When Mo2V2STe7 (P3m1) is calculated with rev-vdW-DF2, the density of states within about 0.4 eV of the Fermi level is 0.478 states/eV per atom, the spin polarisation near the Fermi level is -10.67 % and the largest spin moment on one atom is 0.810 μB.
We ran evGW0@r2SCAN on CdIn2SiO6 (R3) (uniaxially strained by +3% along [0001]) and found that its calculated smallest direct gap is 2.857 eV.